Calculated properties

| crystal | space group | theory | k (film, λ = 193 nm) | thin-film refractive index (n) at λ = 193 nm |
|---|---|---|---|---|
| ZnFe₂S₃ | Cmc2₁ | r2SCAN with the gap of HSE06, with independent particles | 0.95 | 2.16 |
| CoFe₂S₃ | Imm2 | r2SCAN with the gap of HSE06, with independent particles | 0.69 | 1.59 |